Computed values

At the vdW-DF-C09 level, MnNiP₂S₆ (C2, No. 5) (remark: doubtful: it includes the strain energy of another functional's geometry) shows a ΔE_f of -0.44 eV atom⁻¹.

At the PET-OMAD-S (machine-learned potential) level, In3P2As (Cm) (Cm order with 44% unlike pairs) shows a ΔE_f of -0.19 eV atom⁻¹.

According to PET-MAD-S 1.6 (machine-learned potential), Na₂MgF₄ (I4/mmm, No. 139) has a ΔE_f of -3.32 eV atom⁻¹.

At the WC level, CuAlPt₂F₁₂ (P-1, No. 2) (remark: doubtful: it includes the strain energy of another functional's geometry) shows a ΔE_f of -1.83 eV atom⁻¹.

According to rev-vdW-DF2, scandium diiodide (ScI₂) (Fm-3m, No. 225) has a ΔE_f of -1.05 eV atom⁻¹.

According to GGA-PBE, YGaAl2N4 (Pm) (remark: doubtful: it includes the strain energy of another functional's geometry) has a ΔE_f of -1.18 eV atom⁻¹.

At the PET-OMat-S (machine-learned potential) level, cotunnite-type strontium hydride shows a ΔE_f of -0.56 eV atom⁻¹. In experiments on SrH2 (Pnma), the formation enthalpy is -180.3 kJ/mol (298 K).

According to GGA-PBE, PbSiP₂ (P3m1, No. 156) (remark: doubtful: it includes the strain energy of another functional's geometry) has a ΔE_f of 0.06 eV atom⁻¹.

According to GGA-PBEsol, GdGa₃O₆ (Cm, No. 8) has a ΔE_f of -2.28 eV atom⁻¹.

At the GGA-PBEsol level, SnTiO₂S₂ (Cmmm, No. 65) shows a ΔE_f of -1.41 eV atom⁻¹.

At the PBE+D3(BJ) level, Ti₃S₂Se₄ (P3m1, No. 156) shows a ΔE_f of -1.22 eV atom⁻¹.

At the r2SCAN meta-GGA level, Zn₂SSe (Cm, No. 8) shows a ΔE_f of -0.90 eV atom⁻¹.

According to DFT-LDA, LiAlZr₂O₆ (P4/mmm, No. 123) (remark: doubtful: it includes the strain energy of another functional's geometry) has a ΔE_f of -2.55 eV atom⁻¹.

At the PET-OMat-S (machine-learned potential) level, Ga₆N₅P (P3m1, No. 156) shows a ΔE_f of -0.37 eV atom⁻¹.

According to DFT-LDA, Hf₂TaC₃ (C2/m, No. 12) (C2/m order with 44% unlike pairs) (remark: doubtful: it includes the strain energy of another functional's geometry) has a ΔE_f of -1.00 eV atom⁻¹.

According to r2SCAN meta-GGA, Y₃CF₅ (P-62m, No. 189) has a ΔE_f of -3.17 eV atom⁻¹.